Nb2O5 in P21/m, No. 11, two-dimensional crystal, 2L by optB88-vdW -> valence band maximum below the vacuum level 9.6 eV [measured: Nb2O5 (phase not stated): ionisation energy 7.79 eV]